Formula  Symmetry  System  Method  Remark  Result
ZrNCl  -  Br<sub>Cl</sub> defect in a sheet, 1 out of 8  DFT-PBEsol  doubtful  electron affinity χ 4.7 eV
Fe<sub>2</sub>PtPd(110) surface  Pmmm, #47  4.4 Å thin film  DFT-PBE  -  electron work function 4.8 eV